Simulation summary

We ran rev-vdW-DF2 on chd ligand loss on Ir(100) (IrO(chd)* → IrO* + chd*) (chd: 1,3-cyclohexadiene) (remark: the barrier may be far too high, as the path may not begin at the reactant's lowest pose; DFT didn't follow the whole path; the saddle is mainly another motion than the bond's breaking) and found that its stretched Ir-C bond length in the TS geometry (bond breaking) is 2.71 angstrom, its absolute value of the transition-state imaginary frequency, frozen slab is 113 cm⁻¹, its net Bader charge on the adsorbate in the activated complex is -0.59 e and its zero-point energy contribution to the forward activation barrier is -0.04 eV.